DFT results

[DFT (r2SCAN)] dangling bond on a silicon atom with two Si and one O nearest neighbors, in the vicinity of the HfSiO4/Si(001) interface, 0.6 Å into the Si from interface 2, the lower (001) face of Si against HfSiO4, total charge 0, reaction: Si• + HCl → Si-Cl + H (remark: one path at one site in one model; the released atom ends up bonded, not free; an end point may not be fully relaxed; not checked against measurements): initial-state energy relative to the isolated neutral dangling bond and gas-phase HCl = 0.60 eV
[r2SCAN+rVV10] a Ge dangling bond (backed by three Ge) near the interface of Al2O3 on Ge(001), 0.6 Å into the Ge from interface 2, the lower (001) face of Ge against Al2O3, total charge 0, reaction: among the atoms of Ge• + HCl, a step that breaks O-Al, Al-Cl, O-H and Al-Cl and forms Ge-Cl, Ge-H and Al-O (remark: one path at one site in one model; not checked against measurements): initial-state energy relative to the isolated neutral dangling bond and gas-phase HCl = -1.69 eV, energy of the reaction-path end point relative to the neutral dangling bond and HCl at infinite separation = 0.35 eV
[HISS] Ge dangling bond backed by two Si and one Ge near the interface of SiO2 on relaxed Si0.25Ge0.75(001), 1.4 Å into the Si0.25Ge0.75 from interface 1, total charge 0, reaction: Ge• + HCl → Ge-Cl + H (remark: one path at one site in one model; the released atom ends up bonded, not free; not checked against measurements): initial-state energy relative to the isolated neutral dangling bond and gas-phase HCl = 0.71 eV, saddle-point energy relative to the neutral dangling bond and HCl at infinite separation = 1.82 eV, energy of the reaction-path end point relative to the neutral dangling bond and HCl at infinite separation = 0.59 eV